crystal  symmetry  case  theory  ionization potential [eV]
GeSi$_4$  #12  (001) surface, film thickness: 8.3 Å, termination: H  rSCAN  5.3